Computed values

At the r2SCAN level, Ir$_{3}$Al$_{4}$ in R$\bar{3}$m, no. 166 shows a DOS within ~0.2 eV of E$_{F}$ of 0.405 states/eV per atom.
At the SevenNet-0 (machine-learned potential) level, NaSe in P6$_{3}$/mmc, no. 194 shows an arithmetic mean of the Voigt and Reuss shear moduli of 7.72 GPa, a Hill-averaged Young's modulus of 20.55 GPa, a C11 of 36.36 GPa, a C12 of 20.89 GPa, a C13 of 13.26 GPa and a C33 of 23.27 GPa.
At the PET-OMat-S (machine-learned potential) level, TiNb$_{2}$Ru$_{3}$ in P4/mmm, no. 123 shows an average volume per atom of 16 A^3/atom.
At the PBEsol level, Y$_{3}$Sc$_{2}$Sb$_{3}$ in P6$_{3}$/mcm, no. 193 shows a bulk modulus K of 76 GPa.
According to B1WC, a neutral Sn-on-Ge antisite in GeSi2C2Sn in P1 (24-atom cell) (remark: doubtful: the run may have ended in a false, metastable or unconverged electronic or spin state) has a calculated highest occupied to lowest unoccupied eigenvalue gap of 0.000 eV.
According to mBEEF, NbMo$_{2}$Se$_{2}$Te$_{4}$ in P3m1, no. 156 has a DOS within ~0.4 eV of E$_{F}$ of 0.519 states/eV per atom.
According to HSE06, a V$_\text{In}^{×}$ center (next to 2 Zn) in Sr$_{2}$ZnIn$_{2}$ in C2/m, no. 12 (30-atom supercell) has a DOS within ~0.4 eV of E$_{F}$ of 0.543 states/eV per atom.
At the HSE06 level, a (10$\bar{1}$0) slab of Mg$_{3}$Ir$_{2}$PdIn$_{3}$ (≈13-Å-thick layer with the outermost In substituted by Hg, indices in the ordered crystal's lattice basis) shows a calculated energy gap of 0.0 eV.